Simulation summary

1. SiO<sub>2</sub> layer on Si<sub>0.5</sub>Ge<sub>0.5</sub>(001) strained to match silicon in-plane, Si dangling bond (backed by two Si and one Ge, a model of the Pb1 centre) near the interface, 1.0 Å into the Si0.5Ge0.5 from interface 1, total charge +1, reaction: Si-H + H on an anion → bare Si + H2: HISS (remark: one path at one site in one model; the reactants have a lower arrangement; the same calculation in HSE06 missed its lab check) initial-state energy relative to an isolated neutral dangling bond, gas-phase H<sub>2</sub> and a hole at the valence-band maximum of Si<sub>0.5</sub>Ge<sub>0.5</sub> 0.19 eV